DFT results

Crystal & Case & Functional & Remark & Vertical distance from cation layer 7 to cation layer 8, counted from the surface with positive bound charge [Å] \\
\hline
substrate-free ZrO2 film with a thickness of 8 cation layers, cut parallel to the (011) plane of the polar Pca21 crystal & polar axis c, with 1 × (F⁻ added on the positive face and O replaced by F on the negative face) per 38 Å² cell & r2SCAN+rVV10 & not checked against measurements & 1.619 \\